DFT results

compound & symmetry & system & theory & remark & result \\
\hline
monoclinic HfO2 & P21/c & interstitial Fe, net spin 4 μB at charge +2 and 3 μB at charge +1 & HISS & such values missed their lab check & vertical PL energy, conduction band electron captured by the defect at q = +2 1.49 eV; vertical excitation energy from the defect level to the CBM, initial charge state +1 3.50 eV \\
F-terminated m-HfO$_{2}$($\bar{1}$11) (18.3 F nm⁻²) & - & reaction Hf* + 4 F* + 4 CH3COOH(g) → Hf vacancy + Hf(CH3COO)4(g) + 4 HF(g) at a top Hf atom (originally bonded to 6 F; already out on the surface, 6.3 Å from its lattice site), with surface reconstruction, 1.31 nm² surface cell & HSE06-D3(BJ)//r2SCAN+rVV10 & r2SCAN+rVV10 missed its lab check on which materials etch; the surface has many rebuilt forms, and lower ones may exist; the surface is metastable, as it has a lower form & overall reaction energy per atom removed 2.82 eV \\
sphalerite-type ZnO with Li and Ga occupying 25% and 25% of the cation sublattice, respectively & - & fully relaxed, single Zn$_{24}$Li$_{12}$Ga$_{12}$O$_{48}$ SQS & r2SCAN+rVV10 & - & volume per cation 22.44 Å³ \\
cubic yttrium(III) oxide & #206 & $\mathrm{Ge_{Y}}$–$\mathrm{O_{i}}$, ground-state configuration in each charge state & DD-r2SCAN & not checked against measurements & (+/2+) level relative to the valence band maximum 1.42 eV; rate of change with pressure of E$_{T}$ − E$_{V}$ for the (+2/+1) level -16 meV/GPa; pressure coefficient of E$_{C}$ − ε(+2/+1) 45 meV/GPa \\
reaction Ru(C2H5)Cp(CO)2* → RuCp(CO)2* + C2H5* on Ru(0001) precovered with 3.1 C2H5 per nm² & - & 1.59 nm² of surface per periodic cell & harmonic transition-state theory on rev-vdW-DF2 & this method missed its lab check on clean surfaces' barriers; the barrier may be too high, as the path starts above the reactants' lowest state; any barrier to entering the layer is left out; may be too fast, as any rise to the separated fragments isn't counted & log10(s$_{r}$) at 300 °C, with s$_{r}$ the reactive sticking coefficient without blocking by the layer 0.0 \\
amorphous In-Ga-O with In:Ga = 1:2 & - & Ga atom (bonded to 5 O; 3.55 Å from the defect) at an O vacancy holding one H (charge +1; as H on metal; the missing O was bonded to 1 In and 2 Ga; nearest metals Ga at 1.7 Å, In at 2.2 Å, Ga at 2.4 Å, In at 3.2 Å and Ga at 3.6 Å) & r²SCAN & such values missed their lab check; a learned potential made the glass; the sign means little, as η is near 1 & C_Q(⁷¹Ga) -13.6 MHz; η$_{Q}$ 0.96 \\
reaction CoO(Cp)* → Co(Cp)* + O* on Co(0001) & - & - & rev-vdW-DF2 & this method missed its lab check & barrier height from the adsorbed reactant to the transition state 0.45 eV \\
AlN (aluminium nitride) & - & $\mathrm{Zr_{Al}}$–$\mathrm{N_{i}}$, charge +1, spin 1/2, about C1 symmetry, nucleus: Al with 4 N at 1.79 to 1.86 Å, 1.79 Å from the atom with the most spin & DD-PBE0 on HSE06 geometries & - & ²⁷Al C$_{Q}$ 5.73 MHz; atomic spin population (Voronoi partitioning) 0.005 electrons \\
perovskite (SrTiO$_{3}$)_8 containing 6 Sr-site Ca and 6 Ti-site Hf & - & one SQS supercell relaxed to zero stress, P1 symmetry & r2SCAN+rVV10 & not checked against measurements & effective coordination number (ECN) of calcium 6.9; maximum Ca displacement from the ideal position 0.32 angstrom; ⟨Hf–X⟩ bond length 2.072 angstrom; minimum bond length around Hf 2.041 angstrom; effective coordination number (ECN) of hafnium 6; maximum Hf displacement from the ideal position 0.05 angstrom \\
amorphous In-Zn-O with In:Zn = 1:3 & - & O atom (bonded to 4 Zn at 1.97 to 2.00 Å), pristine, quenched model 7 & r²SCAN & such values missed their lab check; a learned potential made the glass & ¹⁷O quadrupole coupling constant (C_Q) -2.09 MHz; η$_{Q}$ 0.79 \\
GaAs (gallium(III) arsenide) & - & $\mathrm{Au_{Ga}}$, charge +1, spin 3/2, about C3v symmetry, nucleus: As with 3 Ga at 2.46 to 2.47 Å and 1 Au at 2.53 Å, 2.53 Å from the atom with the most spin & PBEsol on HSE06 geometries & the ground state is unsure; not a gapped ground state in this method; rough, as it's sensitive to the k-mesh & ⁷⁵As nuclear quadrupole coupling constant 63.8 MHz \\
transition state for N diffusion into Nb(110) & - & between the most stable adsorbed and absorbed (≤ 2.15 Å deep) states of N, at 1.6 atoms/nm² & rev-vdW-DF2 & - & largest atomic displacement in the host lattice 0.43 angstrom; host-lattice distortion energy E$_{dist}$ 0.74 eV \\